First-principles data

PBEsol predicts that the (010) facet of AlNbO4 (aluminum niobium oxide) (space group No. 60) (5.6 Å film) has an ionisation energy of 7.45 eV. PBE gives the (001) surface of rock-salt ScN (space group Fm-3m) (6.8 Å film) an ionisation energy of 3.50 eV. BLYP predicts that the ordered Ga0.5Al0.5N(110) surface (space group No. 123) (10.3 Å film) has an ionisation energy of 4.05 eV. RPBE predicts that the zinc-blende BSb(110) surface (9.2 Å film) has an ionisation energy of 4.60 eV.